r²SCAN run on tantalum boride Ta2B in #140, (211)-oriented surface finished: work function = 4.49 eV
r²SCAN run on intermetallic Y3CuAg2In3 in #189 finished: magnetic moment = 0.00 μB per atom